DFT results

When Nb3Mo3AlSn (space group R3) is calculated with r2SCAN, from the Fermi surface, the average plasma frequency ωp is 1.84 eV.

We ran r2SCAN, with independent particles on cubic Ag2O (space group Pn-3m) (gap: own, wavelength: 365, period: 100, width: 30, height: 150) and found that its film n at 365 nm is 3.55 and its extinction coefficient κ of the film at a wavelength of 365 nm is 1.47.

When the (010) orthorhombic BiTaO4 surface is calculated with r2SCAN meta-GGA, the valence band maximum below the vacuum level is 5.60 eV.

When the (100) monoclinic Bi3Se4Br surface (space group C2/m) is calculated with r2SCAN+rVV10, the γ_surf is 0.28 J/m^2.

We ran HSE06, on the structure from r2SCAN+rVV10 on stannite CuZn2InSe4 and found that its optical dielectric constant ε∞ calculated with HSE06 is 6.92.

When cubic Tl2SnCl6 (space group Fm-3m) is calculated with HSE06 hybrid DFT, the calculated lowest direct bandgap is 3.78 eV.

When monoclinic Ba2SrCoV2F14 (space group C2/c) is calculated with r2SCAN+U, the bulk modulus B is 64 GPa.

We ran r2SCAN meta-GGA on Sc3ZrN3 (space group C2/m) and found that its density is 4.74 g/cc, its atomisation energy per atom is 6.43 eV atom⁻¹ and its Fermi-level density of states is 0.312 per eV per atom.